DFT results

strontium zincate (space group No. 33) was studied in r²SCAN, where its lattice constant a equals 6.274 Å, its b equals 7.216 Å and its c lattice constant equals 5.543 Å.